r²SCAN+rVV10 gives CH4 adsorbed on Si(111), with one Cl on each top Si atom (coverage 0.87 per nm², intact) a closest nonbonded contact between adsorbate H and surface Cl of 3.27 angstrom and a largest C-H bond length change upon adsorption of 0.001 angstrom.